Simulation summary

Q: What does r²SCAN+rVV10 give for CdF$_{6}$InMo (P312) (remark: doubtful: it relaxed to a cell whose proportions differ from the given one's by over 8%)?
A: The directional harmonic mean hole mass ⟨1/m$_{h}$*⟩⁻¹ is 2.223 m_e and the largest on-site spin moment is 1.984 μ_B.

Q: What does PET-MAD-S 1.6 (machine-learned potential) give for Cd6SSeTe4 (P3m1)?
A: The compression modulus is 41 GPa.

Q: What does MS-B86bl give for In2Ga2S3Se (Cm) (remark: doubtful: it includes the strain energy of another functional's geometry)?
A: The formation energy from the elements is -0.50 eV/atom.

Task: estimate the SG4 result for AlHf$_{2}$Si$_{2}$ (Immm).
Answer: compression modulus 150 GPa